Simulation summary

| formula | case | method | remark | result |
|---|---|---|---|---|
| reaction AlH(acac)* → Al(acac)* + H* on Mo(110) | acac: acetylacetonate | r²SCAN+rVV10//rev-vdW-DF2 | this method puts whole depositions too far uphill | reaction energy for separately adsorbed reactants and products -0.31 eV |
| Ru(0001) with 4.0 Cl per nm² on its terrace | etch step *RuCl3 + *Cl → RuCl4(g) (the Ru is an adatom, and takes Cl from the terrace), 1.01 nm² cell | RPBE//r²SCAN+rVV10 | not checked against measurements; its electronic state is in doubt | reaction energy excluding product desorption -0.20 eV; reaction energy with the product kept adsorbed in its lowest-energy geometry found -0.36 eV |
| clean (110) facet of W | reaction Si2Cl6 → Si2Cl5* + Cl* at a full inhibitor layer of butanethiol (bound by BuSH → C4H9* + S* + ½ H2; 2.7 per nm²), 1.48 nm² cell | rev-vdW-DF2//r²SCAN+rVV10 | not checked against measurements | reaction energy to the adsorbed products, relative to the separated reactants -0.26 eV |